First-principles data

Task: estimate the DFT-r2SCAN result for a Zn atom (neighbours O at 1.92, 1.94 and 2.02 Å; H at 1.62 Å; nearest metal Zn at 2.61 Å; 1.62 Å from the defect) at interstitial H (charge -1; as H on metal; nearest metals Zn at 1.6 Å, Zn at 1.7 Å, In at 2.9 Å, In at 3.3 Å and Zn at 3.6 Å) in amorphous In-Zn-O with In:Zn = 2:1 (remark: not checked against measurements; a learned potential made the glass; usually not the lowest form at this charge; includes a lasting rearrangement of the glass; without the cell's charged background, about 0.2 eV higher per unit of positive charge; with the core hole its sign may differ).
Answer: initial-state ΔBE(Zn 1s) vs. the Zn mean in the defect-free film 0.68 eV and initial-state zinc 1s core-electron binding energy minus that of the same atom without the defect 0.57 eV

Q: What does DFT-r2SCAN give for Agᵢ diffusion in ZrB₂ (zirconium boride) (P6/mmm, no. 191)?
A: The magnetic moment of the silver atom in the minimum-energy configuration is 0 μB, the ground-state relaxation volume is 28.7 Å³, the d_min(Ag-B) in the lowest-energy configuration is 2.09 Å and the d_min(Ag-Zr) in the lowest-energy configuration is 2.67 Å.

Q: What does DFT-PBEsol give for hexagonal Al₀.₇₅Sc₀.₂₅N (layered, basal planes fixed flat) with site occupancies of 4.17% Hf (cation) and 4.17% C (anion) (zero pressure, one Al₃₄Sc₁₂Hf₂C₂N₄₆ SQS) (remark: the same calculation in HSE06 missed its lab check)?
A: The computed Eg (counting any defect levels) is 1.27 eV.

Q: What does harmonic transition-state theory on r²SCAN+rVV10//rev-vdW-DF2 give for the reaction Al(iPr-amd)(CH3)2* → Al(CH3)2* + iPr-amd* on Al/Cu-terminated η2-CuAl(001) (axes b < c < a) (iPr-amd: N,N'-diisopropylacetamidinate) (remark: the same calculation in rev-vdW-DF2 missed its lab check on barriers)?
A: The log10 of the forward rate coefficient in s⁻¹ at 200 °C is 13.0, the log10 of the forward rate coefficient in s⁻¹ at 300 °C is 13.1, the log10 of the forward rate coefficient in s⁻¹ at 400 °C is 13.1, the log10 of the reverse rate constant in s⁻¹ at 300 °C, per site at unit coverages is 6.3 and the log10 of the reactive sticking probability at 300 °C is 0.0.

Q: What does PBEsol on r²SCAN geometries give for interstitial K in amorphous MoN (seeded in the largest open-volume sites and relaxed, site-averaged) (remark: the same calculation in r2SCAN missed its lab check; a learned potential made the glass; other atoms move most in some hops; the glass settled further at some sites; single hops understate the barrier to diffusion)?
A: The migration barrier of the lowest-energy single hop, relative to its starting site is 1.72 eV.

Task: estimate the DFT-PBEsol result for the band of the umbrella of CH3 bonded to Si (the lower in wavenumber of 2 such; one mode per cell) at the reacting site after the step O-H* + HfCl4 → O-HfCl3* + HCl on trimethylsilylated α-cristobalite SiO₂(101) (2.4 OSiMe3/nm², 2.4 OH/nm²) (lateral cell size 1.6 nm²) (remark: not checked against measurements; one of several forms of this termination; the product may have lower forms).
Answer: integrated IR absorption intensity per cell, polarised along the surface normal 1.0 km/mol

Task: estimate the r²SCAN+rVV10 result for the band of the C-H stretch of CH3 bonded to N (the higher in wavenumber of 2 such; one mode per cell) at the reacting site after the step N-H* + Hf(NMe2)4 → N-Hf(NMe2)3* + HNMe2 on β-Si₃N₄(10-10) (NH₂: 4.5 nm⁻², NH: 4.5 nm⁻²) (lateral cell size 1.3 nm²) (remark: the product may have lower forms).
Answer: bond length averaged over the stretching bonds 1.094 Å and bond-projected interatomic force constant in Cartesian coordinates 29.2 eV/Å²

Q: What does DFT-r2SCAN give for a C vacancy with added H near the interface of nitrided SiO2 on the polar faces of 4H-SiC (depth 3.8 Å into 4H-SiC measured from interface 1, the (0001) Si face of 4H-SiC facing nitrided SiO₂) (remark: one site in one model; one charge is only metastable; the passivant doesn't stay bonded at the defect; the defect moves or rebonds away from this site; the same calculation in HSE06 missed its lab check)?
A: The thermodynamic charge-state transition energy (-1/-2) measured from the valence band top of 4H-SiC is 2.82 eV.